DFT results

* Al$_4$Ni$_2$LaCa (space group Amm2, no. 38): DFT (r2SCAN) Im ε$_{inter}$ at ħω = 0.5 eV 70, Im ε$_{inter}$ at ħω = 0.75 eV 35, Im ε$_{inter}$ at ħω = 1 eV 24, Im ε$_{inter}$ at ħω = 1.25 eV 23, Im ε$_{inter}$ at ħω = 1.5 eV 16, Im ε$_{inter}$ at ħω = 2 eV 16
* Mg5Ag4Zn (space group P4/mmm): DFT (r2SCAN) Im ε$_{inter}$ at ħω = 3 eV 3.8, Im ε$_{inter}$ at ħω = 5 eV 2.1